| formula | symmetry | case | method | electron affinity [eV] |
|---|---|---|---|---|
| CdZn3Se2Te2 | P3m1 | (11-20) surface, 4.2 Å film | HISS | 2.90 |